Within HSE06@PBE, ordered Mg0.75Cd0.25Ge0.5Si0.5N2 (space group P1) (in the unit cell of Mg3ZnGe2Si2N8) is found to have a calculated lowest direct bandgap of 4.369 eV.